Computed values

wz-Al0.75Sc0.25N:Zn,Zr with 4.17% Zn and 4.17% Zr as percentages of all cation sites, stress-free, one quasi-random Al32Sc12Zr2Zn2N48 cell, single domain; r²SCAN+rVV10 (remark: not checked against measurements); elastic stiffness constant C11 314 GPa; elastic stiffness constant C12 148 GPa; elastic stiffness constant C13 132 GPa; elastic stiffness constant C33 230 GPa; elastic stiffness constant C44 98 GPa
polar orthorhombic (Pca21) HfO2 with Sc on 6.25% of the cation sites, compensating vacancies on 1.56% of the O sites and uncompensated vacancies on 1.56% of the O sites, stress-free, one quasi-random Hf30Sc2O62 cell, single domain, axis 1 the long one and 3 along the polarization as counted from fluorite; DFT (LDA) (remark: not checked against measurements); elastic stiffness constant C11 409 GPa; elastic stiffness constant C22 396 GPa; elastic stiffness constant C33 390 GPa; elastic stiffness constant C23 137 GPa; elastic stiffness constant C13 134 GPa; elastic stiffness constant C12 168 GPa
polar orthorhombic (Pca21) Hf0.5Zr0.5O2 with Se on 3.12% of the anion sites, stress-free, one quasi-random Hf16Zr16O62Se2 cell, single domain, axis 1 the long one and 3 along the polarization as counted from fluorite; DFT-PBEsol (remark: not checked against measurements); elastic stiffness constant C11 352 GPa; elastic stiffness constant C22 331 GPa; elastic stiffness constant C33 328 GPa; elastic stiffness constant C23 122 GPa; elastic stiffness constant C13 111 GPa; elastic stiffness constant C12 165 GPa
wurtzite Al0.83Sc0.17N with 2.08% In on the cation sublattice, stress-free, one quasi-random Al39Sc8InN48 cell, single domain; DFT-r2SCAN (remark: not checked against measurements); elastic stiffness constant C11 346 GPa; elastic stiffness constant C12 141 GPa; elastic stiffness constant C13 122 GPa; elastic stiffness constant C33 290 GPa; elastic stiffness constant C44 107 GPa
wz-ZnO:Li,B with 8.33% Li and 8.33% B as percentages of all cation sites, stress-free, one quasi-random Zn40Li4B4O48 cell, single domain; DFT-r2SCAN (remark: not checked against measurements); elastic stiffness constant C11 169 GPa; elastic stiffness constant C12 94 GPa; elastic stiffness constant C13 87 GPa; elastic stiffness constant C33 190 GPa; elastic stiffness constant C44 37 GPa
wz-AlN:Li,Ta with 8.33% Li and 8.33% Ta as percentages of all cation sites, stress-free, one quasi-random Al40Li4Ta4N48 cell, single domain; DFT-HSE06 (remark: not checked against measurements); elastic stiffness constant C11 340 GPa; elastic stiffness constant C12 136 GPa; elastic stiffness constant C13 110 GPa; elastic stiffness constant C33 238 GPa; elastic stiffness constant C44 107 GPa
polar orthorhombic (Pca21) HfO2 with Er on 6.25% of the cation sites and compensating vacancies on 1.56% of the O sites, (001) film at +2% biaxial strain, one quasi-random Hf30Er2O63 cell, single domain, axis 1 the long one and 3 along the polarization as counted from fluorite; DFT-PBEsol (remark: not checked against measurements); elastic stiffness constant C11 256 GPa; elastic stiffness constant C22 353 GPa; elastic stiffness constant C33 342 GPa; elastic stiffness constant C23 108 GPa; elastic stiffness constant C13 77 GPa; elastic stiffness constant C12 83 GPa
wurtzite ZnO with Mg on 66.7% of the cation sites, (0001) film at +1% biaxial strain, one quasi-random Mg32Zn16O48 cell, single domain; DFT-r2SCAN (remark: not checked against measurements); elastic stiffness constant C11 200 GPa; elastic stiffness constant C12 107 GPa; elastic stiffness constant C13 101 GPa; elastic stiffness constant C33 139 GPa; elastic stiffness constant C44 56 GPa
o-HfO2 (Pca2₁, polar) with 3.12% of O sites vacant and uncompensated, stress-free, Hf32O62 cell, single domain, axis 1 the long one and 3 along the polarization as counted from fluorite; DFT (LDA) (remark: not checked against measurements); elastic stiffness constant C11 420 GPa; elastic stiffness constant C22 400 GPa; elastic stiffness constant C33 365 GPa; elastic stiffness constant C23 131 GPa; elastic stiffness constant C13 131 GPa; elastic stiffness constant C12 170 GPa
wurtzite Al0.75Sc0.25N with 16.7% Y on the cation sublattice, (0001) film at 0% biaxial strain, one quasi-random Al28Sc12Y8N48 cell, single domain; DFT (LDA) (remark: not checked against measurements); elastic stiffness constant C11 264 GPa; elastic stiffness constant C12 152 GPa; elastic stiffness constant C13 135 GPa; elastic stiffness constant C33 178 GPa; elastic stiffness constant C44 90 GPa
wurtzite AlN with Ca on 4.17% of the cation sites and Si on 4.17% of the cation sites, stress-free, one quasi-random Al44Ca2Si2N48 cell, single domain; DFT (LDA) (remark: not checked against measurements); elastic stiffness constant C11 372 GPa; elastic stiffness constant C12 141 GPa; elastic stiffness constant C13 115 GPa; elastic stiffness constant C33 350 GPa; elastic stiffness constant C44 108 GPa
polar orthorhombic (Pca21) HfO2 with Al on 12.5% of the cation sites, Si on 6.25% of the cation sites and compensating vacancies on 3.12% of the O sites, stress-free, one quasi-random Hf26Al4Si2O62 cell, single domain, axis 1 the long one and 3 along the polarization as counted from fluorite; DFT-PBEsol (remark: not checked against measurements); elastic stiffness constant C11 282 GPa; elastic stiffness constant C22 336 GPa; elastic stiffness constant C33 332 GPa; elastic stiffness constant C23 115 GPa; elastic stiffness constant C13 101 GPa; elastic stiffness constant C12 129 GPa
polar orthorhombic (Pca21) HfO2 with La on 6.25% of the cation sites and Nb on 6.25% of the cation sites, (001) film at +2% biaxial strain, one quasi-random Hf28La2Nb2O64 cell, single domain, axis 1 the long one and 3 along the polarization as counted from fluorite; DFT-r2SCAN (remark: not checked against measurements); elastic stiffness constant C11 90 GPa; elastic stiffness constant C22 331 GPa; elastic stiffness constant C33 332 GPa; elastic stiffness constant C23 92 GPa; elastic stiffness constant C13 12 GPa; elastic stiffness constant C12 9 GPa
ZrO2:Gd (Pca2₁, 6.25% cation-site substitution, 1.56% of O sites vacant for charge balance), (001) film at 0% biaxial strain, one quasi-random Zr30Gd2O63 cell, single domain, axis 1 the long one and 3 along the polarization as counted from fluorite; r²SCAN+rVV10 (remark: not checked against measurements); elastic stiffness constant C11 353 GPa; elastic stiffness constant C22 378 GPa; elastic stiffness constant C33 382 GPa; elastic stiffness constant C23 132 GPa; elastic stiffness constant C13 117 GPa; elastic stiffness constant C12 147 GPa
titanium-doped ZrO2 in the polar Pca2_1 phase, Ti on 6.25% of cation sites, (001) film at -2% biaxial strain, one quasi-random Zr30Ti2O64 cell, single domain, axis 1 the long one and 3 along the polarization as counted from fluorite; r²SCAN+rVV10 (remark: not checked against measurements); elastic stiffness constant C11 436 GPa; elastic stiffness constant C22 387 GPa; elastic stiffness constant C33 400 GPa; elastic stiffness constant C23 143 GPa; elastic stiffness constant C13 130 GPa; elastic stiffness constant C12 189 GPa
wz-AlN:Mg,Ge with 8.33% Mg and 8.33% Ge as percentages of all cation sites, stress-free, one quasi-random Al40Mg4Ge4N48 cell, single domain; DFT-r2SCAN (remark: not checked against measurements); elastic stiffness constant C11 383 GPa; elastic stiffness constant C12 131 GPa; elastic stiffness constant C13 101 GPa; elastic stiffness constant C33 359 GPa; elastic stiffness constant C44 115 GPa